Simulation summary

r2SCAN meta-GGA run on Y substituting for Hf at the (011) twin boundary in monoclinic HfO2, substituting on the most open Hf site, charge -1, one solute atom per 1.13 nm² (remark: not checked against measurements; no finite-size charge correction; the two grains differ in potential) finished: solute binding energy relative to a substitutional site in bulk HfO2, negative if bound = -0.68 eV